DFT results

Cs2GeO2S in C2/m, monoclinic | r²SCAN+rVV10 | ΔE(VB1–VB2) 0.00 eV
PbHgIn2I4 in C2/m, monoclinic | r²SCAN+rVV10 | ΔE(VB1–VB2) 0.61 eV
Mg3SbN in Pm-3m, cubic | DFT-r2SCAN | ΔE(VB1–VB2) 0.00 eV
Zr3Br2Cl4 in P3m1, trigonal | r²SCAN+rVV10 | ΔE(VB1–VB2) 0.37 eV
Zn8O2(BO3)3(OH)3 in R32, rhombohedral | DFT-r2SCAN | ΔE(VB1–VB2) 0.00 eV
C18H17BrOTi in P-1, triclinic | r²SCAN+rVV10 | ΔE(VB1–VB2) 0.00 eV
Na7O2At3 in I4/mmm, tetragonal | DFT-r2SCAN | ΔE(VB1–VB2) 0.00 eV
Sr2HgO2I2 in C2/m, monoclinic | r²SCAN+rVV10 | ΔE(VB1–VB2) 0.14 eV
Ba2CeZnSe5 in Cmc21 | r²SCAN+rVV10 | ΔE(VB1–VB2) 0.07 eV
FrLuPo2 in R-3m, rhombohedral | r²SCAN+rVV10 | ΔE(VB1–VB2) 0.00 eV
Rb3NaF4 in I4/mmm, tetragonal | DFT-r2SCAN | ΔE(VB1–VB2) 0.00 eV
cesium selenite (Cs2SeO3) in P-3m1, trigonal | DFT-r2SCAN | ΔE(VB1–VB2) 0.00 eV
SmTbCF2 in P3m1, trigonal | DFT-r2SCAN | ΔE(VB1–VB2) 0.00 eV
C15H9NO4 in P-1 | r²SCAN+rVV10 | ΔE(VB1–VB2) 0.23 eV
(H3O)Ag(HSO4)2 in P21/c, monoclinic | r²SCAN+rVV10 | ΔE(VB1–VB2) 0.00 eV
Br2F5 in P-1, triclinic | r²SCAN+rVV10 | ΔE(VB1–VB2) 0.08 eV
MgGeTe2 in R-3m, rhombohedral | r²SCAN+rVV10 | ΔE(VB1–VB2) 0.87 eV
Na3Tm3TeSe8 in R-3m, rhombohedral | r²SCAN+rVV10 | ΔE(VB1–VB2) 0.51 eV
RbAg2SbS4 in P3221 | r²SCAN+rVV10 | ΔE(VB1–VB2) 0.10 eV
Na2GaAlO4 in I-4, tetragonal | DFT-r2SCAN | ΔE(VB1–VB2) 0.09 eV
KCa2AcSe4 in P2/m, monoclinic | r²SCAN+rVV10 | ΔE(VB1–VB2) 0.03 eV
La3CI5 in P-1, triclinic | r²SCAN+rVV10 | ΔE(VB1–VB2) 1.20 eV
CH6N5NaO3 in C2/c | r²SCAN+rVV10 | ΔE(VB1–VB2) 0.03 eV
rhodium(III) oxide(III) | DFT-r2SCAN | ΔE(VB1–VB2) 0.00 eV